First-principles data

According to DFT (r2SCAN), ScMgZr2C in P4/mmm has an elastic constant (C11) of 256 GPa, an elastic constant (C12) of 51.8 GPa, an elastic constant (C13) of 47.7 GPa, an elastic constant (C33) of 205 GPa, an elastic constant (C44) of 80.8 GPa and an elastic constant (C66) of 79.1 GPa. At the r2SCAN+U level, tetragonal RuFeSr₃O₇ in I4mm shows an elastic constant (C11) of 257 GPa, an elastic constant (C12) of 85.1 GPa, an elastic constant (C13) of 79.5 GPa, an elastic constant (C33) of 156 GPa, an elastic constant (C44) of 65.9 GPa and an elastic constant (C66) of 81.1 GPa.